- tetragonal Nb$_{2}$NiLaO$_{7}$I (P4/mmm): PBEsol+DMFT computed bandgap energy 0.33 eV
- tetragonal intermetallic Au$_{5}$Cu$_{3}$ (I4mm), at 4 GPa: MACE-MPA-0 (machine-learned potential) volume per atom 15.5 Å^3/atom